First-principles data

Task: estimate the EAM (force field) result for orthorhombic Ni2Co6Fe (Immm, no. 71) (remark: without LO-TO splitting).
Answer: highest optical phonon frequency at Γ 274 cm⁻¹

Q: What does PET-MAD-S 1.6 (machine-learned potential) give for trigonal BiIn3Au3Sb2 (P3m1, no. 156) (remark: without LO-TO splitting)?
A: The highest optical phonon frequency at Γ is 124 cm⁻¹.

Q: What does GGA-PBEsol give for orthorhombic Pd3Pt4 (Immm, no. 71) (remark: without LO-TO splitting)?
A: The highest optical phonon frequency at Γ is 211 cm⁻¹.

Q: What does GGA-PBEsol give for Co2Cu5 (C2/m) (remark: without LO-TO splitting)?
A: The highest optical phonon frequency at Γ is 274 cm⁻¹.

Q: What does GGA-PBEsol give for trigonal MoWC (P-3m1, no. 164) (remark: without LO-TO splitting)?
A: The highest optical phonon frequency at Γ is 638 cm⁻¹.

Q: What does PET-OMat-S (machine-learned potential) give for Ca5Mg4Y (P4/mmm) (remark: without LO-TO splitting)?
A: The highest optical phonon frequency at Γ is 200 cm⁻¹.

Q: What does SevenNet-0+D3(BJ) (machine-learned potential) give for monoclinic SnHf2SSe5 (Cm, no. 8) (remark: without LO-TO splitting)?
A: The highest optical phonon frequency at Γ is 275 cm⁻¹.

Q: What does MACE-MPA-0 (machine-learned potential) give for orthorhombic Sr2SiO4 (Fddd, no. 70) (remark: without LO-TO splitting)?
A: The highest optical phonon frequency at Γ is 868 cm⁻¹.

Q: What does GGA-PBEsol give for BaNi2Si (Pmmn) (remark: without LO-TO splitting)?
A: The highest optical phonon frequency at Γ is 394 cm⁻¹.

Task: estimate the PET-OMAD-S (machine-learned potential) result for orthorhombic ordered K0.5Na0.5C (Pnma, no. 62) (remark: without LO-TO splitting).
Answer: highest optical phonon frequency at Γ 1851 cm⁻¹

Task: estimate the MACE-MPA-0+D3(BJ) (machine-learned potential) result for monoclinic Sn2HfS6 (C2/m, no. 12) (remark: without LO-TO splitting).
Answer: highest optical phonon frequency at Γ 336 cm⁻¹

Task: estimate the GGA-PBEsol result for tetragonal Al3IrFe2 (P4/mmm, no. 123) (remark: without LO-TO splitting).
Answer: highest optical phonon frequency at Γ 400 cm⁻¹

Q: What does r²SCAN give for BaMgO2 (Pnma) (remark: without LO-TO splitting)?
A: The highest optical phonon frequency at Γ is 689 cm⁻¹.

Task: estimate the MACE-MPA-0 (machine-learned potential) result for tetragonal Au3Ti2 (P4/nmm, no. 129) (remark: without LO-TO splitting).
Answer: highest optical phonon frequency at Γ 247 cm⁻¹

Q: What does PET-OMat-S (machine-learned potential) give for orthorhombic AlIn4P2Sb3 (Imm2, no. 44) (remark: without LO-TO splitting)?
A: The highest optical phonon frequency at Γ is 331 cm⁻¹.

Q: What does PET-OMAD-S (machine-learned potential) give for orthorhombic MgCaSb2 (Pmmn, no. 59) (remark: without LO-TO splitting)?
A: The highest optical phonon frequency at Γ is 282 cm⁻¹.